Computed values

- benitoite-type KMgP$_3$O$_9$, n-type carriers: r2SCAN + SOC Seebeck coefficient at 900 K (doping 1e+18 per cm³) -555 μV/K, Seebeck coefficient at 900 K (doping 1e+19 per cm³) -358 μV/K, Seebeck coefficient at 900 K (doping 1e+20 per cm³) -174 μV/K
- AgGa(SeO$_4$)$_2$ (C2/m), n-type carriers: r2SCAN + SOC Seebeck coefficient at 900 K (doping 1e+18 per cm³) -529 μV/K, Seebeck coefficient at 900 K (doping 1e+19 per cm³) -332 μV/K, Seebeck coefficient at 900 K (doping 1e+20 per cm³) -152 μV/K
- AgIn(SO$_4$)$_2$ (C2/m), n-type carriers: r2SCAN + SOC Seebeck coefficient at 900 K (doping 1e+18 per cm³) -547 μV/K, Seebeck coefficient at 900 K (doping 1e+19 per cm³) -350 μV/K, Seebeck coefficient at 900 K (doping 1e+20 per cm³) -166 μV/K
- Sn4SeS3 (Pm), electrons: r2SCAN + SOC (remark: The undoped crystal's own electrons and holes change the coefficient by 10 μV/K or more up to 10¹⁸ per cm³ at 900 K, and the second set's often at heavier doping and lower temperature too. Those values hang on the gap, and on giving electrons and holes the same relaxation time. r2SCAN usually makes a gap too narrow. HSE06 gives these bands a gap of 0.99 eV) Seebeck coefficient at 900 K (doping 1e+18 per cm³) -516 μV/K, Seebeck coefficient at 900 K (doping 1e+19 per cm³) -402 μV/K, Seebeck coefficient at 900 K (doping 1e+20 per cm³) -232 μV/K, Seebeck coefficient at 900 K (doping 1e+21 per cm³) -114 μV/K
- stannite Cu$_2$CdSnTe$_4$, n-type carriers: HSE06 + SOC Seebeck coefficient at 900 K (doping 1e+18 per cm³) -201 μV/K, Seebeck coefficient at 900 K (doping 1e+19 per cm³) -310 μV/K, Seebeck coefficient at 900 K (doping 1e+20 per cm³) -154 μV/K, Seebeck coefficient at 900 K (doping 1e+21 per cm³) -56 μV/K
- TiGeO$_4$ (Cmmm), p-type carriers: HSE06 + SOC Seebeck coefficient at 900 K (doping 1e+18 per cm³) 707 μV/K, Seebeck coefficient at 900 K (doping 1e+19 per cm³) 509 μV/K, Seebeck coefficient at 900 K (doping 1e+20 per cm³) 313 μV/K, Seebeck coefficient at 900 K (doping 1e+21 per cm³) 138 μV/K
- Ca5Si2N6 (C2/c), holes: r2SCAN + SOC Seebeck coefficient at 900 K (doping 1e+18 per cm³) 706 μV/K, Seebeck coefficient at 900 K (doping 1e+19 per cm³) 508 μV/K, Seebeck coefficient at 900 K (doping 1e+20 per cm³) 312 μV/K, Seebeck coefficient at 900 K (doping 1e+21 per cm³) 131 μV/K
- MgBe$_2$Se$_3$ (Cc), n-type carriers: HSE06 + SOC Seebeck coefficient at 900 K (doping 1e+18 per cm³) -558 μV/K, Seebeck coefficient at 900 K (doping 1e+19 per cm³) -363 μV/K, Seebeck coefficient at 900 K (doping 1e+20 per cm³) -196 μV/K, Seebeck coefficient at 900 K (doping 1e+21 per cm³) -71 μV/K
- zircon-type scandium orthophosphate (I4$_1$/amd), p-type carriers: HSE06 + SOC Seebeck coefficient at 900 K (doping 1e+18 per cm³) 828 μV/K, Seebeck coefficient at 900 K (doping 1e+19 per cm³) 630 μV/K, Seebeck coefficient at 900 K (doping 1e+20 per cm³) 433 μV/K, Seebeck coefficient at 900 K (doping 1e+21 per cm³) 248 μV/K
- ordered HfSe$_{1.5}$S$_{0.5}$ (P$\bar{3}$m1), p-type carriers: HSE06 + SOC Seebeck coefficient at 900 K (doping 1e+18 per cm³) 601 μV/K, Seebeck coefficient at 900 K (doping 1e+19 per cm³) 440 μV/K, Seebeck coefficient at 900 K (doping 1e+20 per cm³) 250 μV/K, Seebeck coefficient at 900 K (doping 1e+21 per cm³) 93 μV/K
- CuAl$_3$P$_2$Se$_2$ (P$\bar{4}$m2), p-type carriers: HSE06 + SOC Seebeck coefficient at 900 K (doping 1e+18 per cm³) 762 μV/K, Seebeck coefficient at 900 K (doping 1e+19 per cm³) 564 μV/K, Seebeck coefficient at 900 K (doping 1e+20 per cm³) 367 μV/K, Seebeck coefficient at 900 K (doping 1e+21 per cm³) 174 μV/K
- chalcopyrite-type ZGP, p-type carriers: r2SCAN + SOC Seebeck coefficient at 900 K (doping 1e+18 per cm³) 671 μV/K, Seebeck coefficient at 900 K (doping 1e+19 per cm³) 474 μV/K, Seebeck coefficient at 900 K (doping 1e+20 per cm³) 282 μV/K, Seebeck coefficient at 900 K (doping 1e+21 per cm³) 116 μV/K